When ZnTlSbBr6 in P312, #149 is calculated with DFT-PBEsol, the me* is 1.14 m0.
When Sc2InB2N5 in P-1 is calculated with N12 (remark: doubtful), the me* is 0.92 m0.
When post-aragonite calcium carbonate in Pmmn, #59 (at 4 GPa) is calculated with AM05 (remark: doubtful), the me* is 1.86 m0.
When PtSn3S7Te in R3m, #160 (+1% [0001] uniaxial strain) is calculated with DFT-HSE06, the me* is 0.49 m0.
When Bi2Si3O9 in P63/m, #176 (+2.4% uniaxial deformation along [1-100], cell otherwise fixed) is calculated with DFT-r2SCAN, the me* is 0.86 m0.
When tin(II) oxide in Pmn21, #31 (+6.75% shear deformation between [100] and [001]) is calculated with rev-vdW-DF2, the me* is 0.34 m0.
We ran r²SCAN+rVV10 on AuPS2 in Pm, #6 and found that its me* is 0.35 m0.
When zinc telluride in P6422, #181 is calculated with WC, the me* is 0.06 m0. Measurements on ZnTe (cubic (Td), F-43m) find an electron mass of 0.12 m_e (single crystal).
We ran HSE06+D3 on carbon dioxide phase III and found that its me* is 0.71 m0.
We ran DFT-r2SCAN on 1T-platinum disulphide and found that its me* is 0.31 m0.
We ran DFT-r2SCAN on Ag3PSe4 in Pmn21, #31 ((100)-plane biaxial strain: +1.6%) and found that its me* is 0.18 m0.
When beta-beryllium monoxide (-3% [100] uniaxial strain) is calculated with DFT (LDA), the me* is 0.62 m0.